Calculated properties

At the r2SCAN with semicore states level, an O atom (bonded to 3 In and 1 Ga at 1.94 to 2.24 Å) in amorphous phase of InGaZnO<sub>4</sub> (3 K/ps quench) (undefected host, quenched structure no. 4) (remark: such values missed their lab check; a learned potential made the glass) shows a ¹⁷O quadrupole coupling constant (C_Q) of 1.37 MHz.
According to RPBE//rev-vdW-DF2, the reaction cyclo[C(C)CCHC(CC)CHCH]* → CCHC(CC)CHCHCC* on Ru(0001) precovered with 9.8 O per nm² (1.02 nm² surface supercell) has a coverage-induced shift of the transition-state energy from its clean-surface value, both relative to the gas phase of 4.12 eV.
At the CCSD(T)//ωB97X-D3(BJ) level, the gas-phase dissociative ionization e⁻ + SiMe2(NH2)2 → SiMe(NH2)2⁺ + CH3 + 2 e⁻ (remark: not checked against measurements) shows a 0 K thermochemical limit for the reaction of 9.39 eV.
At the DFT-r2SCAN level, titanium(III) nitride in Fm-3m (pulled along [111] under a steady isostatic pressure of 4 GPa, otherwise free to deform, stress and strain zeroed after pressurization) (remark: past the first instability in r2SCAN) shows a frequency of the softest non-translational phonon mode in a small supercell under 17.5% tensile strain (negative values denote imaginary modes) of -1.52 THz, a frequency of the softest non-translational phonon mode in a small supercell under 20% tensile strain (negative values denote imaginary modes) of -2.88 THz, a frequency of the softest non-translational phonon mode in a small supercell under 22.5% tensile strain (negative values denote imaginary modes) of -3.76 THz, a frequency of the softest non-translational phonon mode in a small supercell under 25% tensile strain (negative values denote imaginary modes) of -6.26 THz and a frequency of the softest non-translational phonon mode in a small supercell under 37.5% tensile strain (negative values denote imaginary modes) of -13.44 THz.
At the HSE06 ΔSCF on r2SCAN+rVV10 geometries level, a C atom (in C12H15HfO; bonded to H, 2 C and Hf; one of 8 alike) of the adsorbed product of the step O-Hf(MeCp)2(OMe)* + H2O + H2O → O-Hf(MeCp)2(OH)* + MeOH + H2O (earlier: Hf(MeCp)2Me(OMe) binds at O-H and loses Me as CH4) on α-cristobalite SiO2(101) with 4.9 single silanols per nm² (coverage 0.61 per nm²) (remark: its lab check passed, but had no case like this; the product may have lower forms) shows a C 1s core-level binding energy (CLBE, from the surface's pre-adsorption vacuum level, aligned to one measured peak) of 290.32 eV.
At the RPBE//rev-vdW-DF2 level, splitting of an adsorbed CH species into atomic C and atomic H, both adsorbed on Mo(110) shows a forward activation barrier from the adsorbed reactant of 1.24 eV.
According to ωB97M-V//PBE0-D3(BJ), gaseous PtI3 has a multiplicity of the most stable spin state of 2.
At the HSE06 on r2SCAN geometries level, B on In's site at the P core of the Lomer edge dislocation in indium monophosphide in F-43m (Burgers vector 1/2⟨110⟩, line along ⟨110⟩, glide plane (001), core structure: 5/7 ring, one defect per 16.7 Å of line) (remark: not checked against measurements; the crystal between the cell's cores is strongly sheared) shows an equilibrium charge state q at the dislocation core for E<sub>F</sub> = E<sub>VBM</sub> + E<sub>g</sub>/2 of 0.00 e and a thermodynamically stable defect charge state in bulk, midgap Fermi level of 0.00 e.
According to ωB97M-V/SMD//B3LYP-D4 with no outer waters and a literature proton hydration energy, the aqueous equilibrium [Ge(C2H4NO2)(OH)3(H2O)] ⇌ [Ge(C2H4NO2)(OH)4]⁻ + H⁺ (ligand, in any protonation state: glycinate) (remark: this method missed its lab check; the method's mean absolute error on like measurements is 4.1 log units) has a pKa value at 25 °C of 3.9 and a standard Gibbs free energy of reaction at 25 °C of 22.0 kJ mol⁻¹.
At the r2SCAN+rVV10 level, the reaction Zn(CO)* + 2 F* → Zn vacancy + ZnF2(CO)(g) at a top Zn atom (originally bonded to 4 F and 1 O) on fluorine-passivated wurtzite ZnO(10-10) with 11.9 fluorine atoms per nm² (surface unit cell of 1.34 nm²) (remark: not checked against measurements; the surface is metastable, as it has a lower form) shows a desorption energy of the etching product of 2.84 eV.
At the DFT-HSE06 level, a trivalent silicon defect bonded to three oxygen atoms near the SiO<sub>2</sub>/Si(001) interface in model 3 (3.6 Å into the amorphous SiO2 from interface 2, total charge 0, reaction: Si• + NH3 → Si-NH2 + H) (remark: one path at one site in one model; the bonds that change differ from those named; the products have a lower arrangement; not checked against measurements) shows an E<sub>a</sub>,rev of 0.41 eV.
At the HSE06 on r2SCAN geometries level, an O atom (bonded to 3 In; 3.24 Å from the defect) at an O vacancy holding two H (charge 0; as two H on metals; the missing O was bonded to 4 In; nearest metals In at 2.0 Å, In at 2.1 Å, In at 2.9 Å, In at 3.2 Å and In at 3.6 Å) in non-crystalline In<sub>2</sub>O<sub>3</sub> (remark: such values missed their lab check; a learned potential made the glass; the structure isn't a minimum in HSE06) shows a ¹⁷O quadrupole coupling constant (C_Q) of 6.03 MHz.
According to r2SCAN+rVV10, the reaction Si-H + HF → Si-F + H2 of one molecule with one Si-H bond in hydrogenated a-SiC containing 42 atom % H (Si<sub>40</sub>C<sub>44</sub>H<sub>60</sub> supercell) (at one 1.5 Å bond picked for a low product, with the attacked Si bonded to 1 H and 3 C, and the leaving H to 1 Si, in the product) (remark: the glass is a bond-switching model) has an attacked-Si Bader charge of 2.88 e and a partial charge (Bader) on the molecule's F of -0.88 e.
According to rev-vdW-DF2, SiHBr<sub>3</sub>* decomposition to SiHBr<sub>2</sub>* + Br* on the Si termination of C49-TiSi<sub>2</sub>(021) in the a < c < b cell setting (remark: the saddle is mainly another motion than the bond's breaking; further bonds break past the saddle) has a Si-Br bond length in the transition state (breaking bond) of 2.25 Å, a ν<sub>imag</sub> of the transition state (magnitude, slab frozen) of 97 cm^-1, a net Bader charge of the adsorbate at the transition state of -0.22 e and a ZPE(TS) − ZPE(reactant state) of -0.05 eV.
According to DFT-HSE06, a Ti substitutional on Zr (Ti<sub>Zr</sub>) in monoclinic zirconium(IV) oxide (charge +2, spin 1, about C1 symmetry, nucleus: Zr with 7 O at 2.02 to 2.33 Å, 2.33 Å from the atom with the most spin) (remark: a lower, rearranged state exists) has a spin density integrated over the atom's Voronoi cell of -0.020 electrons, a spin-up minus spin-down s occupation in the atom's PAW sphere of -0.004 electrons, a p-projected spin magnetization within the atom's PAW sphere of -0.001 electrons and a N<sub>d</sub>↑ − N<sub>d</sub>↓ in the atom's PAW sphere of -0.015 electrons.
At the ωB97X-D3(BJ) level, the gas-phase abstraction Ti(N(CH3)2)4 + CH3 → Ti(CH3NCH2)(N(CH3)2)3 + CH4 shows a Hirshfeld atomic charge of titanium in product 1 of 0.40 e, a C-H bond length in the second product (bond formed by the reaction) of 1.10 Å, a C-H Mayer BO (bond formed, product 2) of 1.00 and a net charge on C in the second product from Hirshfeld population analysis of -0.17 e.
According to binary-encounter-Bethe (BEB) theory on Hartree-Fock orbitals with an ωB97M-V threshold, gaseous GeEt3Cl (name: chlorotriethylgermane) (remark: not checked against measurements) has a Maxwellian-averaged ionization rate coefficient at an electron temperature of 2 eV of 4.7e-16 m³/s, a Maxwellian-averaged ionization rate coefficient at an electron temperature of 3 eV of 4.1e-15 m³/s, a Maxwellian-averaged ionization rate coefficient at an electron temperature of 5 eV of 2.8e-14 m³/s and a Maxwellian-averaged ionization rate coefficient at an electron temperature of 10 eV of 1.6e-13 m³/s.
At the r2SCAN on r2SCAN+rVV10 geometries level, intact adsorbed H2S on clean (0001)-oriented α-Al<sub>2</sub>O<sub>3</sub> surface (areal coverage of 0.73 per square nanometer) (remark: at best metastable, as a reacted form is lower) shows a vacuum level with the adsorbate relative to that of the adsorbate-free surface of -0.28 eV.
At the transition-state theory on HSE06-D3(BJ)//r2SCAN+rVV10 level, the reaction SiHCl3(g) → SiHCl2* + Cl* (dissociative adsorption) at the two atoms of the upper terrace's last dimer (bare Si and bare Si) on otherwise H-covered Si(001)-2×1 with rebonded SB steps (4.73 nm² cell) (remark: r2SCAN+rVV10 missed its lab check on barriers; a bare dimer is flat rather than buckled in some state) shows a log rate (base 10, s⁻¹ per free site) with the gas at 1 Torr as the initial state, at 400 °C of 2.5, a log rate (base 10, s⁻¹ per free site) with the gas at 1 Torr as the initial state, at 600 °C of 2.3, a log rate (base 10, s⁻¹ per free site) with the gas at 1 Torr as the initial state, at 800 °C of 2.2, a log rate (base 10, s⁻¹ per free site) with the gas at 1 Torr as the initial state, at 1000 °C of 2.1, a log10 k (s⁻¹) for barrier crossing from the adsorbed state, 400 °C of 9.8 and a log10 k (s⁻¹) for barrier crossing from the adsorbed state, 600 °C of 10.2.
According to r2SCAN+rVV10, an F atom (bonded to Si of the surface; one of 3 alike) of reacted SF4 (split into FS (on Co and Si) and 3 × F (on Si)) on clean Si-Co-Si trilayer-terminated CoSi<sub>2</sub>(111) (areal coverage of 0.91 per square nanometer) (remark: other products may be lower) has an adsorbate–surface F–Si bond length of 1.60 Å and a vertical offset Δz from the highest non-H atom of the pre-adsorption surface of 1.4 Å.
At the rev-vdW-DF2 level, an adlayer of atomic Al on Al-terminated Al3Ta(110) (1.4 nm² cell) (remark: lies above a mixture of thinner and denser layers in rev-vdW-DF2) shows a Φ at 8.6 adsorbates per nm² of 4.25 eV, an average Bader charge per adsorbate at a coverage of 8.6 nm⁻² of 0.02 e, a Φ at 10.8 adsorbates per nm² of 4.26 eV, an average Bader charge per adsorbate at a coverage of 10.8 nm⁻² of 0.03 e, a Φ at 12.9 adsorbates per nm² of 4.31 eV and a Φ at 15.1 adsorbates per nm² of 4.32 eV.
At the r2SCAN with HSE06 band edges level, Zr on Ti's site in rutile TiO2 in P42/mnm shows a stable dopant charge state q (the only one) of 0.00 e.
At the scalar-relativistic PBE0 level, the isolated neutral In–Ir diatomic system (lowest unrestricted SCF solution located) (remark: unlike r2SCAN's) shows a net unpaired electron count at an internuclear distance of 0.45 Å of 2.
At the DFT-r2SCAN level, a Zn atom (bonded to 4 O at 1.95 to 2.12 Å) in amorphous indium gallium zinc oxide with an atomic ratio of In:Ga:Zn = 3:1:2 (undefected host, quenched structure no. 3) (remark: such values missed their lab check; a learned potential made the glass) shows a ⁶⁷Zn C_Q of 34.0 MHz and an electric field gradient asymmetry parameter of 0.46.